First-principles data

When the (10-10) surface of wurtzite BP (P63mc) (11.1 Å film) is calculated with MACE-MPA-0 (machine-learned potential), the surface energy γ is 1.45 J/m^2.
We ran LDA on the (101) surface of Ni₂B (dinickel boride) (I4/mcm) (film 4.9 angstroms in thickness) (remark: doubtful: it includes the strain energy of another functional's geometry) and found that its surface energy γ is 2.91 J/m^2.
We ran r²SCAN on the (100) surface of NiCu6 (C2/m) (8.4 Å film) (remark: doubtful: it includes the strain energy of another functional's geometry) and found that its surface energy γ is 1.76 J/m^2.
We ran MACE-MPA-0+D3(BJ) (machine-learned potential) on ZrPdSn (110) (F-43m) (film 11.2 angstroms in thickness) and found that its surface energy γ is 1.88 J/m^2.